How well do first-principles methods describe rock-salt CeC?

Lattice constant a. Measurements give 5.13 Å (NaCl type) and 5.135 Å (NaCl type). Calculations give 5.124 Å with PBEsol.